{"formula": "Al", "sg": "No. 225", "case": "adsorbed F* on the (111) facet, F in a mid-terrace fcc site on unreconstructed vicinal (332), coordinated to 3 terrace Al, close-packed B-type steps (triangular microfacet), terrace width 13.1 Å, one F per 8.5 Å of step", "xc": "PBEsol", "remark": "not checked against measurements; on a coarse k-mesh; may be a saddle", "energy above its best site in the terrace's middle [eV]": 0.21}